Crystal & Symmetry & Case & Theory & Surface formation energy [J m-2] \\
\hline
Zr$_2$IrAl$_3$ & R$\bar{3}$m & (11$\bar{2}$3) surface & r²SCAN & 1.96 \\
LaAlN$_2$ & P3$_1$21 & (11$\bar{2}$2) surface & r²SCAN & 1.81 \\
MgPt$_4$Sn$_7$ & P$\bar{4}$3m & (1 1 1) surface & r²SCAN & 0.68 \\
B$_6$O$_3$N$_4$ & P31m & (10$\bar{1}$7) surface & r²SCAN & 2.08 \\